Simulation summary

Task: estimate the PBEsol on r²SCAN+rVV10 geometries result for La on the Hf sublattice at the 180° domain boundary on (110) in polar orthorhombic Hf₀.₅Zr₀.₅O₂ (Pca2_1, No. 29) (with the tetragonal pattern reversed and the polar layers in register, cations ordered in planes that alternate along c, charge -1, defect at (0, 0, 0) of the non-polar parent's cell, one defect per 74 Å² of wall) (remark: not checked against measurements; the wall slides freely from some places; the wall is held partway through a step, so it depends on the defects' spacing; uncorrected for its images' field, which can attract the wall).
Answer: binding energy of the defect to the domain wall, positive for attraction 0.100 eV

Task: estimate the rev-vdW-DF2//r²SCAN+rVV10 result for the reaction phenol → OPh* + H* (by O-H scission) on clean copper (111) surface (surface cell area 0.88 nm²) (remark: not checked against measurements).
Answer: adsorbed-product state energy with respect to the isolated reactants -0.47 eV

Q: What does HSE06-D3(BJ)//r²SCAN+rVV10 give for the reaction SiHCl(g) + H* → SiH2Cl* (insertion in a surface bond) at a surface C atom at a step's edge on hydrogen-terminated 4H-SiC (0001) with bilayer-height steps (2.62 nm² supercell) (remark: not checked against measurements)?
A: The ΔE‡ (from the adsorbed state) is 1.59 eV, the TS energy vs. separated reactants is 0.78 eV and the reverse barrier height Eb,rev is 2.90 eV.

Task: estimate the r2SCAN meta-GGA result for the complex formed by a vacancy on the nitrogen sublattice and a vacancy on the boron sublattice in c-BN (energetically preferred configuration in each charge state) (remark: not checked against measurements).
Answer: P_min (q = 0), lowest principal value of the elastic dipole tensor Pij (P > 0 for expansion) -3.0 eV, intermediate eigenvalue of the elastic dipole tensor in charge state 0 (positive for lattice expansion) 15.0 eV and largest principal value of the elastic dipole tensor in charge state 0 (positive for lattice expansion) 15.0 eV

Task: estimate the transition-state theory on ωB97M-V//PBE0-D3(BJ) result for the gas-phase reaction Zn(OiPr)2 + NH3 → Zn(NH2)(OiPr) + iPrOH (remark: not checked against measurements; the saddle lies below the separated products; the reactants first form a complex; the barrier from the reactants' complex may be much higher).
Answer: base-10 logarithm of the per-molecule reaction rate in s⁻¹ at 200 °C and p(co-reactant) = 100 Pa 2.1, base-10 logarithm of the per-molecule reaction rate in s⁻¹ at 300 °C and p(co-reactant) = 100 Pa 2.1 and base-10 logarithm of the per-molecule reaction rate in s⁻¹ at 400 °C and p(co-reactant) = 100 Pa 2.2

Task: estimate the PBEsol (partly with r²SCAN force constants) + T-matrix and Boltzmann transport result for a lithium atom occupying an indium lattice site in ZB InAs (1E20 defects/cc, defect charge -2, free-carrier scattering off) (remark: the same calculation in r2SCAN missed its lab check on dopants that give free carriers; the defect's scattering is probably a little low; the change in the bonds probably reaches beyond the atoms calculated; the host's gap nearly or wholly closes in this functional).
Answer: lattice thermal conductivity κL at 300 K including only the force-constant perturbation of the defect 10.5 W/m·K

Q: What does HSE06 hybrid DFT give for tetragonal YZn₁₂ in I4/mmm, no. 139 (r2SCAN-relaxed structure)?
A: The resistivity–mean free path product for transport along a, constant-λ approximation is 20.3 ×10⁻¹⁶ Ω m², the c-axis ρ₀λ figure of merit in the constant-mean-free-path approximation is 11.1 ×10⁻¹⁶ Ω m² and the ρλ product (constant mean free path, from the direction-averaged conductivity) is 15.9 ×10⁻¹⁶ Ω m².

Q: What does r²SCAN+rVV10//rev-vdW-DF2 give for atomic Si adsorbed on Si-terminated Mo3Si(110) (remark: the same calculation in rev-vdW-DF2 missed its lab check)?
A: The formation energy (reference species: SiH₄(g), H₂(g)) is -0.52 eV.

Q: What does RPBE give for hexagonal GaN in P6₃mc, no. 186 (WZ, [0001] compression, other σij = 0) (remark: not checked against measurements)?
A: The first-peak true compressive stress of the perfect crystal is 30.3 GPa and the compressive engineering strain at peak stress is 13.3 %.

Task: estimate the r²SCAN + spin-orbit coupling + Boltzmann transport with a constant mean free path result for hexagonal NaHg₂ in P6/mmm, no. 191 (r2SCAN-relaxed structure) (remark: the same calculation in r2SCAN missed its lab check; the lattice has imaginary phonons at 295 K in one or more functionals; a component's sign depends on the scattering that is assumed).
Answer: ordinary low-field Hall coefficient RH for B ∥ a at 295 K (negative for electrons) 0.616 ×10⁻¹⁰ m³/C, low-field ordinary Hall coefficient RH at 295 K for B ∥ c 0.328 ×10⁻¹⁰ m³/C and ordinary RH at 295 K (low-field limit, directional average, negative if electron-like) 0.520 ×10⁻¹⁰ m³/C

Q: What does optB88-vdW//r²SCAN+rVV10 give for the reaction C6H6O3P* + H* → C6H6 + HO3P* at a full inhibitor layer of phenylphosphonic acid (bound by PhPO3H2 + OH* → PC6H6O3* + H2O; 3.6 per nm²) on amorphous Al2O3 with 7.2 OH per nm² (1.11 nm² cell) (remark: r2SCAN+rVV10 missed its lab check on layers' densities and losses; one patch of a glass that a learned potential made; the slab has a lower form)?
A: The E_rxn, adsorbed final state is -0.23 eV, the overall reaction energy to the desorbed, non-interacting products is 0.44 eV and the ΔE_des (gaseous product) is 0.67 eV.

Task: estimate the ωB97M-V//ωB97X-D3(BJ) result for the electron-induced heterolytic cleavage GeH₂I → GeHI⁺ + H⁻ in the gas phase (remark: not checked against measurements).
Answer: 0 K thermochemical limit for the reaction 10.07 eV